First-principles data

BrF3GeSn in P21, monoclinic / r²SCAN+rVV10 / net magnetic moment μ: 0.00 μ_B/atom